hexagonal UPtSn (#189) by r2SCAN meta-GGA → magnitude of ms(U) with SOC 2.33 Bohr magnetons
triclinic BaFeSn2F8 (#2) by r2SCAN+U → magnitude of ms(Fe) with SOC 3.41 Bohr magnetons, total spin magnetic moment with spin-orbit coupling 4.00 μB per formula unit
orthorhombic LiPa2UO8 (#22) by r2SCAN meta-GGA → magnitude of ms(U) with SOC 0.77 Bohr magnetons, total spin magnetic moment with spin-orbit coupling 0.90 μB per formula unit
tetragonal TaRuPt2 (#139) by r2SCAN meta-GGA → magnitude of ms(Ru) with SOC 0.82 Bohr magnetons, magnitude of ms(Pt) with SOC 0.20 Bohr magnetons, total spin magnetic moment with spin-orbit coupling 1.08 μB per formula unit
cubic Ta6FeGa (#200) by r2SCAN meta-GGA → magnitude of ms(Fe) with SOC 2.27 Bohr magnetons
Fe2Ni9Au (P4/mmm) by r2SCAN meta-GGA → magnitude of ms(Fe) with SOC 3.13 Bohr magnetons, total spin magnetic moment with spin-orbit coupling 12.10 μB per formula unit
triclinic AgIrO4 (#2) by r2SCAN meta-GGA → magnitude of ms(Ir) with SOC 0.42 Bohr magnetons
Cs2HgWCl6 (R-3m) by r2SCAN+U+rVV10 → magnitude of ms(W) with SOC 1.22 Bohr magnetons
monoclinic VAuGa (#11) by r2SCAN meta-GGA → magnitude of ms(V) with SOC 1.81 Bohr magnetons
CrRhIr2 (Amm2) by r2SCAN meta-GGA → magnitude of ms(Rh) with SOC 0.19 Bohr magnetons, magnitude of ms(Ir) with SOC 0.17 Bohr magnetons, total spin magnetic moment with spin-orbit coupling 0.61 μB per formula unit
tetragonal Li2UPd5 (#139) by r2SCAN meta-GGA → magnitude of ms(U) with SOC 1.72 Bohr magnetons
monoclinic Hf2Mn4Ga3C3 (#15) by r2SCAN meta-GGA → magnitude of ms(Mn) with SOC 2.40 Bohr magnetons, total spin magnetic moment with spin-orbit coupling 0.07 μB per formula unit
tetragonal PaNiBN (#129) by r2SCAN meta-GGA → magnitude of ms(Ni) with SOC 0.45 Bohr magnetons
monoclinic Rb2CuHgBr6 (#14) by r2SCAN+U+rVV10 → magnitude of ms(Cu) with SOC 0.43 Bohr magnetons
monoclinic YUPu2N4 (#10) by r2SCAN meta-GGA → magnitude of ms(U) with SOC 0.31 Bohr magnetons, total spin magnetic moment with spin-orbit coupling 9.94 μB per formula unit
rhombohedral Sr4PaNp3N8 (#166) by r2SCAN meta-GGA → magnitude of ms(Np) with SOC 2.67 Bohr magnetons, magnitude of ms(N) with SOC 0.10 Bohr magnetons, total spin magnetic moment with spin-orbit coupling 9.54 μB per formula unit